Simulation summary

Ni at the coincidence interface of Rh(111) with N-terminated TiN(111), substituting on the most open Rh site, one solute atom per 1.00 nm², matched at 16:13 surface cells, rotated by 13.9°, TiN strained by -0.4% and -0.4% / r2SCAN meta-GGA (remark: not checked against measurements; an idealized interface, with no sites tried inside the TiN) / energy change on moving the solute from a substitutional site in bulk Rh to the segregation site -0.06 eV
Pd at the coincidence interface of Rh(111) with Al-terminated α-Al2O3(0001), substituting on the most compressed Rh site, one solute atom per 0.75 nm², matched at 3:1 surface cells, rotated by 30°, Al2O3 strained by -2.2% and -2.2% / r2SCAN meta-GGA (remark: not checked against measurements; an idealized interface, with no sites tried inside the Al2O3; the cell's two interfaces act on each other across the thin layer; the host has moments that may be an artifact) / energy change on moving the solute from a substitutional site in bulk Rh to the segregation site -0.19 eV
Mo at the Σ9 (114)[1-10] symmetric tilt grain boundary in fcc Rh, substituting for Rh 0.7 Å from the boundary plane, one solute atom per 1.23 nm² / r2SCAN meta-GGA (remark: this method missed its lab check) / energy change on moving the solute from a substitutional site in bulk Rh to the segregation site -0.03 eV
interfacial Ru in the Rh(111)/N-TaN(0001) coincidence interface (N-terminated TaN, WC structure type), substituting on the most compressed Rh site, one solute atom per 1.00 nm², matched at 16:13 surface cells, rotated by 13.9°, TaN strained by 1.5% and 1.5% / r2SCAN meta-GGA (remark: not checked against measurements; an idealized interface, with no sites tried inside the TaN) / energy change on moving the solute from a substitutional site in bulk Rh to the segregation site 0.05 eV